Simulation summary

We ran r2SCAN on HfO2: monoclinic HfO2 with 4 O added, structure 067565 and found that its energy from the start is -0.60 eV.

When rhombohedral Al2 In2 O7 Zn1 (space group R3m) is calculated with r2SCAN, the shear modulus is 78 GPa and the Young's modulus is 206 GPa.

We ran r2SCAN+rVV10 on the (110) surface of tetragonal Pb2 Rh1 (space group I4/mcm) and found that its surface energy is 0.75 J/m².

When Rb2SiF6 (space group Fm-3m) is calculated with r2SCAN, the volume is 16.5 Å³ per atom.